Formula	Space group	System	Theory	Result
ScSbRu2O6	C2/m	-	PBEsol	density of states N(E) averaged over approximately E_F ± 0.2 eV 0.551 states/eV per atom
TaNb2Mo4	R3m, No. 160	-	r2SCAN+SOC	density of states N(E) averaged over approximately E_F ± 0.2 eV 0.923 states/eV per atom
Bi2S3	R-3m, No. 166	P = 2 GPa	PBEsol	density of states N(E) averaged over approximately E_F ± 0.2 eV 0.258 states/eV per atom
IrCu2Al4	Cmmm	at 3 GPa	r2SCAN+SOC	density of states N(E) averaged over approximately E_F ± 0.2 eV 0.224 states/eV per atom
PtCo3Ge2	P-6m2, No. 187	-	PBEsol	density of states N(E) averaged over approximately E_F ± 0.2 eV 0.939 states/eV per atom; near-E_F spin polarization -26.40 %; largest on-site spin moment 0.552 Bohr magnetons
HfZrCo2Au2Zn2	P-4m2, No. 115	-	WC	density of states N(E) averaged over approximately E_F ± 0.2 eV 0.687 states/eV per atom; near-E_F spin polarization -11.09 %; largest on-site spin moment 0.919 Bohr magnetons
RuCoIr6	P4/mmm, No. 123	P = 10 GPa	LDA	density of states N(E) averaged over approximately E_F ± 0.2 eV 1.098 states/eV per atom
Sc4PtCu2Ga	R-3m	-	TM	density of states N(E) averaged over approximately E_F ± 0.2 eV 0.714 states/eV per atom